1. YMoRu (space group Imma): r²SCAN ε_2 at 0.5 eV excluding the intraband (Drude) term 76, ε_2 at 0.75 eV excluding the intraband (Drude) term 61, ε_2 at 1 eV excluding the intraband (Drude) term 44, ε_2 at 1.25 eV excluding the intraband (Drude) term 36, ε_2 at 1.5 eV excluding the intraband (Drude) term 35, ε_2 at 2 eV excluding the intraband (Drude) term 35
2. ZrAu2Al2 (space group P4/nmm): r²SCAN ε_2 at 3 eV excluding the intraband (Drude) term 18, ε_2 at 5 eV excluding the intraband (Drude) term 7.4
3. Pt2PdSb (space group P4/mmm): r²SCAN ε_2 at 3 eV excluding the intraband (Drude) term 17, ε_2 at 5 eV excluding the intraband (Drude) term 8.2
4. Sr3Pt2Si4 (space group C2/m): r²SCAN ε_2 at 0.5 eV excluding the intraband (Drude) term 29, ε_2 at 0.75 eV excluding the intraband (Drude) term 31, ε_2 at 1 eV excluding the intraband (Drude) term 14, ε_2 at 1.25 eV excluding the intraband (Drude) term 12, ε_2 at 1.5 eV excluding the intraband (Drude) term 10, ε_2 at 2 eV excluding the intraband (Drude) term 12
5. InTe2 (space group Cmcm): r2SCAN+rVV10 ε_2 at 0.5 eV excluding the intraband (Drude) term 6.0, ε_2 at 0.75 eV excluding the intraband (Drude) term 18, ε_2 at 1 eV excluding the intraband (Drude) term 15, ε_2 at 1.25 eV excluding the intraband (Drude) term 16, ε_2 at 1.5 eV excluding the intraband (Drude) term 16, ε_2 at 2 eV excluding the intraband (Drude) term 22
6. Hf2TiRu3 (space group P4/mmm): r²SCAN ε_2 at 0.5 eV excluding the intraband (Drude) term 19, ε_2 at 0.75 eV excluding the intraband (Drude) term 27, ε_2 at 1 eV excluding the intraband (Drude) term 23, ε_2 at 1.25 eV excluding the intraband (Drude) term 21, ε_2 at 1.5 eV excluding the intraband (Drude) term 20, ε_2 at 2 eV excluding the intraband (Drude) term 28
7. Gd3RhAl3Ge2 (space group P-62m): r²SCAN ε_2 at 3 eV excluding the intraband (Drude) term 18, ε_2 at 5 eV excluding the intraband (Drude) term 9.9
8. LaPt4Au (space group F-43m): r²SCAN ε_2 at 3 eV excluding the intraband (Drude) term 18, ε_2 at 5 eV excluding the intraband (Drude) term 8.9